DFT results

We ran r2SCAN+rVV10 on Sb single atom + V_S(top) + V_S(bottom), nearest pair, in free-standing 1T-PtS₂ monolayer (transition-state structure for through-plane migration across the sheet) and found that its E_def of the sheet is 3.98 eV.

When an O atom (bonded to 1 In, 1 Ga and 2 Zn; 3.25 Å from the defect) at an O vacancy (charge +2; the missing O was bonded to 2 In, 1 Ga and 1 Zn; nearest metals In at 2.3 Å, Zn at 2.4 Å, In at 2.4 Å, Ga at 2.7 Å and Zn at 3.2 Å) in InGaZnO₄ quenched into the amorphous state at 3 K ps⁻¹ is calculated with HSE06 on r2SCAN geometries (remark: such values missed their lab check; a learned potential made the glass), the C_Q (e²qQ/h) of ¹⁷O is 1.31 MHz.

We ran LAK ΔSCF on r2SCAN geometries on a hydroxyl's O at interstitial H (charge -1; with two electrons trapped on metals) in amorphous Ga-Zn oxide (Ga:Zn = 2:1) (remark: a learned potential made the glass; most sites include a lasting rearrangement of the glass; most sites are probably less stable than at charge +1) and found that its site-to-site variation (1σ) in the O 1s core-level shift across 6 sites is 0.50 eV.

When the gas-phase silylation TiBr4 + SiH4 → Ti(SiH3)Br3 + HBr is calculated with PW6B95-D3(BJ)//ωB97X-D3(BJ) (remark: not checked against measurements), the H(products) − H(reactants) at 298 K is 157.1 kJ/mol.

We ran HSE06 hybrid DFT on O-deficient orthorhombic Pca2_1 Hf₀.₂₅Zr₀.₇₅O₂ with uncompensated vacancies on 6.25% of the O sites (σ = 0, single SQS configuration, Zr₂₄Hf₈O₆₀) (remark: not checked against measurements) and found that its direction-averaged clamped-strain static permittivity is 24.0, its average ion-clamped dielectric constant ε_∞ is 5.49, its ε_aa(0) at fixed strain, a being the long axis is 20.6, its low-frequency dielectric constant along [010], clamped cell is 25.5 and its clamped static relative permittivity along the polar axis c is 26.0.

When the band of the bend of OH bonded to Si (mixed with the Si-O stretch of OH bonded to Si; motion of the slab's own bonds; one mode per cell) at the reacting site before the step O-H* + SiMe3(OEt) → O-SiMe3* + EtOH on amorphous SiO2 with 4.1 OH per nm² (1.5 nm² cell) is calculated with DFT (PBEsol) (remark: not checked against measurements; one small patch, and a learned potential made the glass; less sure, as it couples to atoms that were held; rough, from few k-points), the IR intensity per cell summed over both in-plane directions is 360 km/mol.

When an O atom (bonded to 2 In and 1 Ga at 1.89 to 2.12 Å) in amorphous In-Ga-Zn-O (In:Ga:Zn = 3:1:1) (sample 3, generated by quenching, no defect introduced) is calculated with HSE06 on r2SCAN geometries (remark: such values missed their lab check; a learned potential made the glass), the C_Q (e²qQ/h) of ¹⁷O is 3.61 MHz.

When wurtzite GaN co-doped with Li (4.17% of cation sites) and Ti (8.33% of cation sites) (stress-free, Ga₄₂Ti₄Li₂N₄₈ SQS supercell, one configuration, monodomain) is calculated with DFT (PBEsol) (remark: not checked against measurements), the elastic stiffness constant C11 is 311 GPa, the elastic stiffness constant C12 is 123 GPa, the elastic stiffness constant C13 is 98 GPa, the elastic stiffness constant C33 is 334 GPa and the elastic stiffness constant C44 is 82 GPa.

We ran HSE06 (partly with r2SCAN force constants) + T-matrix and Boltzmann transport on the Cl_P defect in zinc-blende indium(III) phosphide (charge state +2, free-carrier scattering neglected, defect concentration 1 × 10²⁰ cm⁻³) (remark: the same calculation in r2SCAN missed its lab check on dopants that give free carriers; the defect's scattering is probably a little low) and found that its ⟨τ_ph-def⁻¹⟩ at 0.5 THz (IFC perturbation only) is 0.11 ns⁻¹, its ⟨τ_ph-def⁻¹⟩ at 1 THz (IFC perturbation only) is 3.4 ns⁻¹, its ⟨τ_ph-def⁻¹⟩ at 1.5 THz (IFC perturbation only) is 77 ns⁻¹, its ⟨τ_ph-def⁻¹⟩ at 2 THz (IFC perturbation only) is 49 ns⁻¹ and its ⟨τ_ph-def⁻¹⟩ at 3 THz (IFC perturbation only) is 51 ns⁻¹.

We ran r2SCAN molecular dynamics on one impact of a neutral 15 eV He atom on bare W(100) surface (incident along the normal, on a line that passes 0.46 Å from W at the top and 1.80 Å from W 1.5 Å below the top, slab at 0 K) (remark: not checked against measurements; one trajectory, not a mean) and found that its kinetic energy of the scattered He is 14.15 eV, its energy ratio E_1/E_0 of the scattered He projectile is 94.3 %, its final polar angle of the scattered He atom relative to the surface normal is 49 degrees and its scattering angle θ of reflected helium (from the direction of incidence) is 131 degrees.

We ran r2SCAN+rVV10 on the reaction [C5H7O2]* + HfCp(NMe2)3 → NMe2* + [C5H7O2]Hf(C5H5)(NMe2)2* (HfCp(NMe2)3 = (cyclopentadienyl)tris(dimethylamido)hafnium) at a full inhibitor layer of acetylacetone (enol) (bound by Hacac → C5H7O2* + ½ H2; 2.7 per nm²) on bare Cu(111) surface (1.48 nm² of surface per supercell) (remark: an unconfirmed saddle) and found that its transition-state Bader charge of the reacting Cu atom is 0.21 e, its transition-state Bader charge of the reacting O atom is -1.28 e, its transition-state Bader charge of the reacting Hf atom is 2.40 e and its transition-state Bader charge of the reacting N atom is -1.09 e.

When a Cl atom (in BCl2; bonded to B, and to Mo of the surface) of the adsorbed product of the step BCl3 → BCl2* + Cl* on bare Mo(110) (coverage 0.89 per nm²) is calculated with RPBE ΔSCF on r2SCAN+rVV10 geometries (remark: its lab check passed, but had no case like this; the product may have lower forms), the Cl 2p3/2 binding energy (referenced to the Fermi level, calibrated to one measured line) is 199.27 eV.

When the reaction Ru(EtCp)(C7H8)* + H2 → RuH(C7H8)* + EtCpH on Cu2O(100) with 5.6 bridging OH per nm² (a model of copper's native oxide), carrying the product of Ru(EtCp)2 → C14H17Ru* + H* (by C-H scission, and then H2O leaves to the gas, taking the surface's OH with it) (1.43 nm² of surface per supercell) is calculated with HSE06-D3(BJ)//r2SCAN+rVV10 (remark: not checked against measurements; the precursor's own reaction is doubtful; the reference surface relaxed to a lower form; the surface rearranged as it relaxed), the E_a from the adsorbed state is 1.95 eV, the apparent barrier (transition state vs. separated reactants) is 1.82 eV, the energy of the adsorbed products relative to the separated reactants is 1.69 eV, the overall energy change of reaction from isolated reactants to isolated products is 2.79 eV and the reaction energy for desorption of the gaseous product is 1.10 eV.

When an isolated neutral Cs–Ta atom pair (most stable electronic state found, E = 0 for the dissociated atoms) is calculated with scalar-relativistic MP2 (remark: not checked against measurements), the interatomic potential at 0.4 Å is 8535.9 eV, the interatomic potential at 0.8 Å is 792.2 eV, the interatomic potential at 0.9 Å is 494.0 eV, the interatomic potential at 1 Å is 318.4 eV and the interatomic potential at 1.1 Å is 208.7 eV.

We ran ωB97M-V/SMD//B3LYP-D4 on the first intermediate in the aqueous cleavage of the Si-Ge bond of Si(OSiH3)3-GeH3 (a cluster model of SiGe under its native oxide) by HF (3 further explicit waters, etchant at 1 mol/L, associative path; at this point: adduct) and found that its WBI of the Si–Ge bond to the leaving group is 0.86, its partial charge on the central Si from IAO population analysis is 1.56 e, its q_IAO(leaving Ge) is 0.13 e and its WBI of the newly formed Si–F bond is 0.44.

When the reaction N-H* + HfCl4 → N-HfCl3* + HCl at a full inhibitor layer of 2,2,6,6-tetramethyl-3,5-heptanedione (enol) (bound by Hthd + NH2* → C11H19O2* + NH3; 1.7 per nm²) on amorphous Si₃N₄ with 4.3 NH₂ and 4.3 NH per 100 Å² of surface (1.16 nm² of surface per supercell) is calculated with r2SCAN+rVV10 (remark: not checked against measurements; its edge-sharing tetrahedra may be unusually reactive; one patch of a glass that a learned potential made; the slab has a lower form), the overall energy change of reaction from isolated reactants to isolated products is 1.10 eV.

We ran ωB97X-D3(BJ) on gaseous W(CH3CH(CH3)O)Cl5 and found that its electric dipole moment is 5.31 D.

When the reaction CHNC(CH3)NCH* → CHNC(CH3)NC* + H* on Al/Co-terminated CoAl(110) is calculated with harmonic transition-state theory on RPBE//rev-vdW-DF2, the log10 k_f(200 °C) in s⁻¹ is 12.3, the log10 k_f(300 °C) in s⁻¹ is 12.5, the log10 k_f(400 °C) in s⁻¹ is 12.6 and the log10 of the site-normalized backward rate constant in s⁻¹ at unit coverages, 300 °C is 4.2.

We ran LAK on r2SCAN geometries on an O atom (bonded to 2 In and 1 Ga at 1.81 to 2.13 Å) in amorphous In-Ga-Zn oxide (In:Ga:Zn = 2:1:2) (defect-free, quenched sample 4) (remark: such values missed their lab check; a learned potential made the glass) and found that its C_Q (e²qQ/h) of ¹⁷O is 4.91 MHz.

We ran HSE06 ΔSCF on r2SCAN+rVV10 geometries on a surface Al atom (bonded to 5 O, and to O of the adsorbate; 2.0 Å below the adsorbate-free surface's top heavy atom) beside intact adsorbed EtOH on a-Al₂O₃ (7.2 OH/nm²) (coverage 0.90 × 10¹⁴ cm⁻²) (remark: one small patch, and a learned potential made the glass; the surface is metastable, as it has a lower form) and found that its E_B(Al 2p3/2) − E_B(substrate Al 2p3/2) is 0.82 eV.

When SiHBr3 adsorbed on Si-terminated HfSi(210) (axes b < c < a) is calculated with detailed balance with unit sticking on optB88-vdW//rev-vdW-DF2 (remark: the same calculation in rev-vdW-DF2 missed its lab check on binding energies; some starts fell apart, so it may be short-lived), the log10(k_des/s⁻¹) at 200 °C is -4.5, the log10(k_des/s⁻¹) at 300 °C is -0.8 and the log10(k_des/s⁻¹) at 400 °C is 1.7.

We ran HSE06 hybrid DFT on the Pt_B defect in h-boron nitride (P6₃/mmc) and found that its nearest-neighbor Pt-N distance (charge state +1) is 1.91 Å, its displacement of Pt from the lattice site in charge state +1 is 1.19 Å, its nearest-neighbor Pt-N distance (charge state 0) is 1.94 Å, its displacement of Pt from the lattice site in charge state 0 is 1.30 Å, its nearest-neighbor Pt-N distance (charge state -1) is 2.01 Å and its displacement of Pt from the lattice site in charge state -1 is 1.32 Å.

When gaseous Mo(NtBu)(NH2)2⁻ (doublet, anion of: diamido(tert-butylimido)molybdenum) is calculated with ωB97X-D3(BJ), the zero-point vibrational energy (ZPVE) is 4.723 eV.

We ran harmonic transition-state theory on r2SCAN+rVV10//rev-vdW-DF2 on the reaction cyclo[C(C(C)(CH3))CHCC(C)CHCH]* → cyclo[C(C(C)(CH2))CHCC(C)CHCH]* + H* on Ru(10-11) (remark: the same calculation in rev-vdW-DF2 missed its lab check on barriers) and found that its log10 k_f(200 °C) in s⁻¹ is 5.7, its log10 k_f(300 °C) in s⁻¹ is 7.0, its log10 k_f(400 °C) in s⁻¹ is 7.9 and its log10 of the site-normalized backward rate constant in s⁻¹ at unit coverages, 300 °C is 5.4.